When an inhibitor layer of methanesulfonic acid (bound by MeSO3H → CH3SO3* + ½ H2) on bare Mo(110) (1.54 nm² cell, 0.7 molecules per nm²) is calculated with r2SCAN+rVV10, the mean O–Mo bond distance between adsorbate and surface is 2.23 angstrom, the mean Bader charge of the largest adsorbed fragment of a molecule is -0.76 e and the change in surface dipole moment per simulation cell from the uninhibited surface (positive when its positive end faces outward) is 0.73 e Å.